First-principles data

Calculations on trigonal Ba2CoZnO2Se2 (P3m1) with HSE06 (remark: not the ground state) yield a lowest Γ-point phonon frequency excluding acoustic modes (imaginary reported as negative) of 46.10 1/cm.
With r²SCAN+D3(BJ)-ATM, we obtain for rhombohedral Ca2Ga4SO7 (R3m) a lowest Γ-point phonon frequency excluding acoustic modes (imaginary reported as negative) of 59.06 1/cm, a ⟨ε_∞⟩ of 4.131, a static refractive index n(0) averaged over directions of 2.033 and a signed birefringence (n_ε − n_ω) of 0.026.
With PET-OMAD-S (machine-learned potential), we obtain for 2H-Si (+2% biaxial strain in the (11-20) plane, other dimensions held) a lowest Γ-point phonon frequency excluding acoustic modes (imaginary reported as negative) of 100.4 1/cm.
With optPBE-vdW, we obtain for trigonal InGa3Te2S2 (P3m1) (+3.38% shear strain between [1-100] and [11-20]) a lowest Γ-point phonon frequency excluding acoustic modes (imaginary reported as negative) of 14.73 1/cm.
Calculations on tetragonal Mg2CdZnSe4 (P-4m2) with PBEsol yield a lowest Γ-point phonon frequency excluding acoustic modes (imaginary reported as negative) of 40.10 1/cm, a ⟨ε_∞⟩ of 5.977, a κ_l,avg (300 K) of 6.188 W/(m·K), a κ_L perpendicular to c at 300 K of 7.052 W/(m·K), a c-axis phonon thermal conductivity κ_ph at T = 300 K of 4.460 W/(m·K) and an isotropic average of the lattice thermal conductivity tensor at 300 K in the absence of isotopic disorder of 6.407 W/(m·K).
With PBEsol, we obtain for monoclinic MnRuAs4 (P2/m) a lowest Γ-point phonon frequency excluding acoustic modes (imaginary reported as negative) of 118.1 1/cm.
With HSE06, we obtain for trigonal TiV2WN4 (P3m1) a lowest Γ-point phonon frequency excluding acoustic modes (imaginary reported as negative) of 139.3 1/cm.
Calculations on Sc5C3N (P63mc) (+1.5% shear strain between [0001] and [1-100]) with MACE-MPA-0 (machine-learned potential) yield a lowest Γ-point phonon frequency excluding acoustic modes (imaginary reported as negative) of 60.62 1/cm.
Calculations on orthorhombic AlB2PAs2 (Imm2) (+3.6% uniaxial strain along [010]) with r²SCAN yield a lowest Γ-point phonon frequency excluding acoustic modes (imaginary reported as negative) of 158.7 1/cm, a κ_l,avg (300 K) of 96.98 W/(m·K) and an isotropic average of the lattice thermal conductivity tensor at 300 K in the absence of isotopic disorder of 98.07 W/(m·K).
With r²SCAN, we obtain for cubic IrCo7 (Fm-3m) a lowest Γ-point phonon frequency excluding acoustic modes (imaginary reported as negative) of 110.2 1/cm.
Calculations on rhombohedral SiSTe (R-3m) with r²SCAN+D3(BJ) yield a lowest Γ-point phonon frequency excluding acoustic modes (imaginary reported as negative) of 23.91 1/cm.
With PET-OMAD-S (machine-learned potential), we obtain for tetragonal Zr2AgAl (P4/mmm) (+1.5% uniaxial strain along [110]) a lowest Γ-point phonon frequency excluding acoustic modes (imaginary reported as negative) of 101.3 1/cm.
With HSE06, we obtain for In2Ga4NP4As (P1) (-1% biaxial strain in the (100) plane) a lowest Γ-point phonon frequency excluding acoustic modes (imaginary reported as negative) of 69.19 1/cm.
With r²SCAN, we obtain for trigonal BaMgPd2Zn2 (P-3m1) a lowest Γ-point phonon frequency excluding acoustic modes (imaginary reported as negative) of 59.88 1/cm.
With PBEsol, we obtain for cubic Rb2ZnF6 (Fm-3m) (on the lattice of Rb2HgF6) a lowest Γ-point phonon frequency excluding acoustic modes (imaginary reported as negative) of 56.80 1/cm.
Calculations on orthorhombic SrPb3Se4 (Cmmm) with PBEsol yield a lowest Γ-point phonon frequency excluding acoustic modes (imaginary reported as negative) of 35.32 1/cm.
Calculations on CdZn2As2 (R-3m) with r²SCAN+rVV10 yield a lowest Γ-point phonon frequency excluding acoustic modes (imaginary reported as negative) of -34.08 1/cm.
With Tersoff (force field), we obtain for tetragonal GeSi4 (I-4m2) (at 0.5 GPa) a lowest Γ-point phonon frequency excluding acoustic modes (imaginary reported as negative) of 101.9 1/cm.
With PET-OMat-S (machine-learned potential), we obtain for trigonal Y3As2Bi (P-3m1) (+1.6% biaxial strain in the (0001) plane, other dimensions held) a lowest Γ-point phonon frequency excluding acoustic modes (imaginary reported as negative) of 74.14 1/cm.
With PET-OMAD-S+D3(BJ) (machine-learned potential), we obtain for BSeCl (Amm2) (-1% uniaxial strain along [010]) (remark: doubtful: it relaxed to a cell whose proportions differ from the given one's by over 8%) a lowest Γ-point phonon frequency excluding acoustic modes (imaginary reported as negative) of 75.68 1/cm.
With PBEsol, we obtain for CaPdGaGe (R3m) a lowest Γ-point phonon frequency excluding acoustic modes (imaginary reported as negative) of 103.3 1/cm, a phonon resistivity ρ_ph perpendicular to c at T = 300 K of 26.94 μΩ-cm, a phonon-limited resistivity along the c axis at 300 K of 47.62 μΩ-cm, an EPC constant λ of 0.664 and an electronic mean free path ℓ at 300 K of 4.824 nm.
Calculations on full-Heusler MnFe2Si (-0.8% biaxial strain in the (110) plane) with PBEsol yield a lowest Γ-point phonon frequency excluding acoustic modes (imaginary reported as negative) of 252.4 1/cm.
With PBEsol, we obtain for ScInN2 (Pmmn) (-1% uniaxial strain along [001]) a lowest Γ-point phonon frequency excluding acoustic modes (imaginary reported as negative) of 116.1 1/cm, a κ_l,avg (300 K) of 12.14 W/(m·K) and an isotropic average of the lattice thermal conductivity tensor at 300 K in the absence of isotopic disorder of 12.14 W/(m·K).
Calculations on KHF2 (R-3m) with r²SCAN yield a lowest Γ-point phonon frequency excluding acoustic modes (imaginary reported as negative) of 135.3 1/cm, a ⟨ε_∞⟩ of 1.669, a static refractive index n(0) averaged over directions of 1.292 and a signed birefringence (n_ε − n_ω) of 0.044. In the lab, KHF2 (I4/mcm) shows a refractive index of 1.352 (at 589 nm, middle principal value).
With PBEsol, we obtain for BaPbS2 (Pm) a lowest Γ-point phonon frequency excluding acoustic modes (imaginary reported as negative) of 48.93 1/cm.
Calculations on rhombohedral Lu2Mn3Fe (R-3m) with r²SCAN (remark: doubtful) yield a lowest Γ-point phonon frequency excluding acoustic modes (imaginary reported as negative) of -80.22 1/cm.
With SevenNet-l3i5 (machine-learned potential), we obtain for BaCuAlSi2 (I-4m2) (-0.8% uniaxial strain along [001]) a lowest Γ-point phonon frequency excluding acoustic modes (imaginary reported as negative) of 60.30 1/cm.
With PBEsol, we obtain for trigonal MgPbSe2 (P-3m1) a lowest Γ-point phonon frequency excluding acoustic modes (imaginary reported as negative) of 59.50 1/cm.
With PBEsol, we obtain for Hg2SnSiAs4 (I-4) a lowest Γ-point phonon frequency excluding acoustic modes (imaginary reported as negative) of 23.12 1/cm.
With PET-OMat-S (machine-learned potential), we obtain for orthorhombic MoGaO4 (Cmmm) (remark: doubtful: it relaxed to a cell whose proportions differ from the given one's by over 8%) a lowest Γ-point phonon frequency excluding acoustic modes (imaginary reported as negative) of 135.8 1/cm.
With HSE06+D3(BJ), we obtain for rhombohedral Y3Ge2 (R-3m) a lowest Γ-point phonon frequency excluding acoustic modes (imaginary reported as negative) of 72.39 1/cm.
Calculations on tetragonal ZnWO4 (I4_1/a) with r²SCAN yield a lowest Γ-point phonon frequency excluding acoustic modes (imaginary reported as negative) of -75.54 1/cm, a ⟨ε_∞⟩ of 4.653, a static refractive index n(0) averaged over directions of 2.157 and a signed birefringence (n_ε − n_ω) of -0.135. As measured, ZnWO4 (P2/c) has a refractive index of 2.19 (single crystal, at 633 nm).